Computed values

r2SCAN run on extra O atom at an interstitial site near the amorphous La2O3/amorphous SiO2 interface, interface 1, 4.4 Å inside the a-La2O3, the +2 charge state binding to 2 La and 1 Si, the -2 state to 2 La and 1 Si (remark: one site in one model; includes a wider rearrangement of the stack; the defect moves or rebonds away from this site; its depth differs with its charge; the same calculation in HSE06 missed its lab check) finished: transition level above valence band of amorphous La2O3 (0/-2) = 1.00 eV